DFT results

When cubic Cd<sub>4</sub>Te<sub>3</sub>Se (space group P-43m) is calculated with GGA-PBE, the formation enthalpy is -0.44 eV atom⁻¹.

When the neutral Zr vacancy (4-fold site) in orthorhombic Ti<sub>2</sub>ZrO (space group Cmmm) (32-atom cell, from the pure elements) is calculated with GGA-PBE, the E<sub>form</sub> is 3.02 eV.

We ran HSEsol on V substituting for Zr (site 1 of 2) in a sheet of Zr2N2ClBr (1 in 8) and found that its computed HOMO-LUMO energy gap ΔE<sub>HL</sub> is 2.142 eV and its max. atomic spin moment m<sub>s</sub> is 0.998 μB.

We ran GGA-PBE on Cl substituting for O (site 2 of 4) in SiGe3O8 (space group C2) (12.5% Cl) and found that its net magnetic moment of the simulation cell (spin only) is 1 μB and its max. atomic spin moment m<sub>s</sub> is 0.118 μB.

We ran r2SCAN+rVV10 on cotunnite-type SrH<sub>2</sub> (space group Pnma) and found that its computed largest eigenvalue gap in the neighborhood of the Fermi level is 3.631 eV and its computed HOMO-LUMO energy gap ΔE<sub>HL</sub> is 3.631 eV.

We ran optB88-vdW on a nanosheet of 1T-SnS<sub>2</sub> (1 layer) and found that its CBM depth below vacuum is 5.51 eV. When SnS2 (P-3m1) is measured, the electron affinity is 4.16 eV (single crystal, 300 K, slight surface contamination, possible band bending, XPS and IPES).

When tetragonal Sn<sub>4</sub>PbSe<sub>5</sub> (space group I4/mmm) is calculated with PET-OMAD-S (machine-learned potential), the C44 is 9.44 GPa, the Poisson's ratio ν<sub>H</sub> in the Hill approximation is 0.308, the longitudinal sound velocity v<sub>l</sub> (polycrystalline) is 3.442 km s⁻¹, the S-wave velocity of the polycrystalline material is 1.812 km s⁻¹ and the Debye characteristic temperature from elastic data is 201.7 K.

When cubic Ga<sub>2</sub>CdS<sub>4</sub> (space group Fd-3m) is calculated with r²SCAN, the unit-cell parameter a is 10.42 Å.

We ran DFT-LDA on a nanosheet of 2H-WSSe (1 layer) (remark: doubtful) and found that its CBM effective mass is 0.64 mₑ.

We ran HSE06+D3(BJ) on rhombohedral Al<sub>4</sub>C<sub>3</sub> (11-20) (6.7 Å film) and found that its computed E<sub>g</sub>^dir is 2.505 eV.

We ran DFT-LDA on orthorhombic ZnCuMg<sub>2</sub>O<sub>4</sub> (space group Pmmm) and found that its atomic volume is 9.2 Å3/atom.

When orthorhombic TiSiO<sub>4</sub> (110) (space group Imm2) (9.7 Å film) is calculated with LAK, the valence band maximum below the vacuum level is 6.42 eV.

We ran HSE on hexagonal Y<sub>3</sub>LiS<sub>3</sub>TeSe (space group P-6) and found that its computed bandgap energy is 2.43 eV.

When monoclinic SnZn<sub>2</sub>GeN<sub>4</sub> (space group Pc) is calculated with GLLB-SC, the CBM effective mass is 0.14 mₑ.

We ran optB88-vdW on monoclinic YLaGeO<sub>5</sub> (space group Pc) (remark: doubtful: it includes the strain energy of another functional's geometry) and found that its formation enthalpy is -3.14 eV atom⁻¹.

We ran GGA-PBEsol on rhombohedral Pb<sub>2</sub>SeTe (11-20) (space group R-3m) (6.6 Å film) and found that its electron work function is 4.46 eV.

We ran GGA-PBE on substitutional Ga on the Ge site in monoclinic Sn<sub>3</sub>SiGe<sub>2</sub>C<sub>6</sub> (space group Cm) (1 in 6) and found that its unit-cell parameter a is 5.903 Å, its cell parameter along the b axis is 10.21 Å, its unit cell dimension c is 5.926 Å, its average distance from the dopant site to its 4 nearest neighbors is 2.109 Å and its per-atom volume change ΔV/V<sub>0</sub> is 0.140 %.

When hexagonal TiSi (10-10) (space group P6<sub>3</sub>/mmc) (5.9 Å film) is calculated with GGA-PBEsol, the mean nearest-neighbour distance is 2.486 Å, the vertical distance between the film's topmost and bottommost nuclei is 4.391 Å and the smallest interatomic separation is 2.479 Å.

When trigonal FeCrS<sub>2</sub> (space group P-3m1) is calculated with DFT-LDA (remark: doubtful: the average over energy may be far from the value at the Fermi level itself, and can even change the other way), the near-E<sub>F</sub> spin polarization is -38.90 %.

When Cd substituting for Ga in InGaAl2Sb4 (space group Amm2) (1 in 4) is calculated with GGA-PBEsol, the substitution energy is 0.46 eV.

When hexagonal SnNaN (11-20) (space group P6<sub>3</sub>mc) (10.0 Å film) is calculated with r2SCAN+D3(BJ) (remark: doubtful: it includes the strain energy of another functional's geometry), the surface energy γ is 1.06 J/m^2.

We ran GGA-PBEsol on the (010) surface of Ge4Si3C (space group Cm) (3.8 Å film) and found that its valence band maximum below the vacuum level is 4.95 eV.

We ran rigid-ion Morse (force field) on tetragonal TiZrSrBaO<sub>6</sub> (space group I-4) (remark: doubtful) and found that its atomic volume is 13.4 Å3/atom.

When orthorhombic VTa (100) (space group Cmmm) (6.4 Å film) is calculated with GGA-PBE, the electron work function is 3.78 eV.

When monoclinic NbTaO<sub>5</sub> (010) (space group P2<sub>1</sub>/m) (7.7 Å film) is calculated with HSE06@PBE, the computed E<sub>g</sub>^dir is 5.036 eV.

When a (001) film of Mg2Zn (about 10 Å thick ({0001} on the underlying hexagonal axes), with Ag for the outermost Mg) is calculated with GGA-PBE, the mean nearest-neighbour distance is 2.833 Å, the height difference Δz between the highest and lowest atoms is 7.141 Å and the minimum distance d<sub>min</sub> from a substitution site to any atom in the rest of the slab is 2.806 Å.

When the (010) surface of HfCoNiSi2 (space group C2/m) (7.4 Å film) is calculated with r²SCAN, the surface energy γ is 2.59 J/m^2.

We ran LDA (VWN) on hexagonal MoN (space group P6<sub>3</sub>/mmc) and found that its D(E) averaged from about 0.4 eV below to about 0.4 eV above E<sub>F</sub> is 0.421 states/eV per atom.

We ran MACE-MPA-0 (machine-learned potential) on KNiFeAs2 (space group I-4m2) and found that its softest optical mode frequency at q = 0 (negative if unstable) is 98.62 cm^-1.

We ran GGA-PBE on BaSrHfTiO6 (space group I-4) and found that its atomic volume is 13.5 Å3/atom.

When triclinic Sn<sub>3</sub>GeSi<sub>8</sub> (space group P1) is calculated with GGA-PBEsol, the Γ-point frequency of the computational cell's topmost phonon branch is 497.6 cm^-1 and the mixing energy relative to GeSi<sub>2</sub> and SnSi<sub>2</sub> in the C2/m structure is 7.456 meV/atom.

We ran GGA-PBEsol on hexagonal-diamond Ge (11-20) (12.0 Å film, hydrogen-capped) and found that its valence band maximum below the vacuum level is 4.34 eV.